crystal	symmetry	theory	remark	result
CuCdCa4O6	C2/m	v2-sregTM	doubtful	hole mass (harmonic mean over directions) 1.744 m_e
AlCu2Au	Pmmm	HSE12s+SOC	doubtful: the k-mesh, or the interpolation on it, may be too coarse	density of states within about 0.2 eV of the Fermi level 0.231 states/eV per atom; mean Fermi velocity 11.81 10⁵ m/s
ZnSrBa2S4	Cmmm	DFT-r2SCAN	-	volume 29 Å³/atom
Na5InO4	P2/m	DFT (LDA)	-	mean electron effective mass 0.26 m_e
Ga2CdZr	P4/mmm	DFT-HSE06	-	volume 18 Å³/atom
AcGaF6	R-3m	PET-MAD-S 1.6+D3(BJ) (machine-learned potential)	-	elastic constant C44 42.02 GPa; Poisson's ratio (Hill average) 0.286; longitudinal speed of sound in a polycrystal 5.182 km/s; transverse speed of sound in a polycrystal 2.837 km/s; elastic Debye temperature 405.6 K
PbSrSb2O4Cl2	Amm2	DFT (LDA)	-	formation energy -2.0 eV/atom
Co3Ag3SeS5	Cm	DFT-r2SCAN	doubtful: the cell and its end members may not have kept one structure	energy of mixing from AgCoS2 and AgCoSe2 in the R-3m structure 6.558 meV/atom
AlGaIn3P5	R3m	DFT-r2SCAN	without LO-TO splitting	highest zone-center phonon frequency 446 cm-1
SrLi2K2P2	R-3m	MACE-MPA-0 (machine-learned potential)	-	elastic constant C44 3.76 GPa; Poisson's ratio (Hill average) 0.267
Ga2InCo2Mn	I4/mmm	SevenNet-l3i5 (machine-learned potential)	-	transverse speed of sound in a polycrystal 2.107 km/s; elastic Debye temperature 292.2 K
MnCd2I2Cl4	C2/m	r2SCAN+rVV10	-	net magnetic moment 0.6 μB/atom
NiCoAs	P-62m	PET-OMat-S (machine-learned potential)	-	volume 12 Å³/atom
GdSbO4	P2/c	CHGNet 0.3.0 (machine-learned potential)	-	bulk modulus 127 GPa
Al2W	Cmcm	HSE12s	-	computed band gap 0.0 eV
HfCa6Se7S	I4mm	DFT (LDA)	-	energy of mixing from Ca6HfS8 and Ca6HfSe8 in the Fm-3m structure 3.093 meV/atom